DFT results

[r2SCAN+rVV10] monoclinic HfO2, space group P21/c, doped with cadmium (9.38% of cation sites) and containing 4.69% compensating oxygen vacancies, stress-free, one quasi-random Hf29Cd3O61 cell: average Bader charge of Cd = 1.32 e, average Bader charge of Hf = 2.71 e, average Bader charge of O = -1.35 e
[r2SCAN+rVV10] Cd-doped, O-deficient tetragonal Hf0.5Zr0.5O2 (P42/nmc) with Cd on 6.25% of cation sites and compensating vacancies on 3.12% of O sites, stress-free, one quasi-random Hf15Zr15Cd2O62 cell (remark: the tetragonal cell is distorted, and is tetragonal only on average): average Bader charge of Cd = 1.36 e, average Bader charge of Hf = 2.73 e, average Bader charge of Zr = 2.69 e, average Bader charge of O = -1.36 e